{"formula": "monoclinic FeCu2Co2Pt4", "sg": "Cm", "xc": "MACE-MPA-0 (machine-learned potential)", "arithmetic mean of the Voigt and Reuss shear moduli [GPa]": 75.01, "polycrystalline Young's modulus (Hill) [GPa]": 199.9, "highest Γ-point phonon frequency of the simulation cell [cm^-1]": 207.0, "Fe3Co2Pt4–Cu3Co2Pt4 mixing energy (C2/m endmembers as reference) [meV per atom]": 3.395, "Poisson's ratio νH in the Hill approximation": 0.332, "vL (polycrystal) [km/s]": 4.508}
{"formula": "orthorhombic TaNbMoAl9", "sg": "Fmm2", "xc": "HSE06", "electronic density of states near the Fermi level (within about 0.4 eV) [states/eV per atom]": 0.252}